Computed values

the reaction Rh(EtCp)(chd)* → Rh(cyclo[C(CHCH3)CHCHCHCH])(chd)* + H* on Rh(111) precovered with 10.2 H per nm², 1.57 nm² cell, chd: 1,3-cyclohexadiene by harmonic transition-state theory on rev-vdW-DF2 (remark: this method missed its lab check on clean surfaces' barriers; may be too fast, as any rise to the separated fragments isn't counted) => base-10 logarithm of the forward reaction rate constant in s⁻¹ at 200 °C 10.4, base-10 logarithm of the forward reaction rate constant in s⁻¹ at 300 °C 10.8, base-10 logarithm of the forward reaction rate constant in s⁻¹ at 400 °C 11.1
loss of one F atom from adsorbed SiHF to the W(110) surface, leaving SiH* and F* by harmonic transition-state theory on rev-vdW-DF2 (remark: this method missed its lab check on barriers) => base-10 logarithm of the forward reaction rate constant in s⁻¹ at 200 °C 3.7, base-10 logarithm of the forward reaction rate constant in s⁻¹ at 300 °C 5.2, base-10 logarithm of the forward reaction rate constant in s⁻¹ at 400 °C 6.3, log10 of the reverse rate coefficient in s⁻¹ per surface site at 300 °C, for unit coverages of the reacting species 7.1
reaction Mo((CH3)3CN)2(N(CH3)2)2(NH2)* → Mo((CH3)3CN)2(N(CH3)2)2* + NH2* on Mo/N-terminated β-Mo2N(001) by harmonic transition-state theory on optB88-vdW//rev-vdW-DF2 (remark: the same calculation in rev-vdW-DF2 missed its lab check on barriers) => base-10 logarithm of the forward reaction rate constant in s⁻¹ at 200 °C 9.6, base-10 logarithm of the forward reaction rate constant in s⁻¹ at 300 °C 10.3, base-10 logarithm of the forward reaction rate constant in s⁻¹ at 400 °C 10.8, log10 of the reverse rate coefficient in s⁻¹ per surface site at 300 °C, for unit coverages of the reacting species -0.4
reaction Ti(N(CH3)2)* → Ti(CH3NCH2)* + H* on Si-terminated C54-TiSi2(111) by harmonic transition-state theory on r2SCAN+rVV10//rev-vdW-DF2 (remark: the same calculation in rev-vdW-DF2 missed its lab check on barriers; the barrier may be too low, as DFT didn't follow the whole path) => base-10 logarithm of the forward reaction rate constant in s⁻¹ at 200 °C 2.3, base-10 logarithm of the forward reaction rate constant in s⁻¹ at 300 °C 4.1, base-10 logarithm of the forward reaction rate constant in s⁻¹ at 400 °C 5.3, log10 of the reverse rate coefficient in s⁻¹ per surface site at 300 °C, for unit coverages of the reacting species 8.7
AlCl3* → AlCl2* + Cl* on Al/Co-terminated CoAl(110) by harmonic transition-state theory on optB88-vdW//rev-vdW-DF2 (remark: the same calculation in rev-vdW-DF2 missed its lab check on barriers; it probably has a faster way to split; DFT didn't follow the whole path) => base-10 logarithm of the forward reaction rate constant in s⁻¹ at 200 °C 7.8, base-10 logarithm of the forward reaction rate constant in s⁻¹ at 300 °C 8.6, base-10 logarithm of the forward reaction rate constant in s⁻¹ at 400 °C 9.1, log10 of the reverse rate coefficient in s⁻¹ per surface site at 300 °C, for unit coverages of the reacting species 6.2, log₁₀ of the surface reaction probability per collision from the gas phase at 300 °C 0.0
COOH* dissociation into CO2* + H* on ScSi(010) (Sc/Si termination, c < a < b setting) by harmonic transition-state theory on RPBE//rev-vdW-DF2 (remark: the program warned about an electronic state) => base-10 logarithm of the forward reaction rate constant in s⁻¹ at 200 °C 3.2, base-10 logarithm of the forward reaction rate constant in s⁻¹ at 300 °C 4.9, base-10 logarithm of the forward reaction rate constant in s⁻¹ at 400 °C 6.1, log10 of the reverse rate coefficient in s⁻¹ per surface site at 300 °C, for unit coverages of the reacting species -3.3
elementary step Ta(NH2)F* → Ta(NH2)* + F* on the N-terminated (10-11) surface of ε-phase TaN by harmonic transition-state theory on rev-vdW-DF2 (remark: this method missed its lab check on barriers) => base-10 logarithm of the forward reaction rate constant in s⁻¹ at 200 °C 1.2, base-10 logarithm of the forward reaction rate constant in s⁻¹ at 300 °C 3.2, base-10 logarithm of the forward reaction rate constant in s⁻¹ at 400 °C 4.5, log10 of the reverse rate coefficient in s⁻¹ per surface site at 300 °C, for unit coverages of the reacting species 6.7
the reaction CHCHCHCHCCHC* → CHCCHCHCCHC* + H* on Ru(10-11) by harmonic transition-state theory on rev-vdW-DF2 (remark: this method missed its lab check on barriers; close to its periodic image, so may depend on the cell's size) => base-10 logarithm of the forward reaction rate constant in s⁻¹ at 200 °C 11.2, base-10 logarithm of the forward reaction rate constant in s⁻¹ at 300 °C 11.5, base-10 logarithm of the forward reaction rate constant in s⁻¹ at 400 °C 11.7, log10 of the reverse rate coefficient in s⁻¹ per surface site at 300 °C, for unit coverages of the reacting species 6.3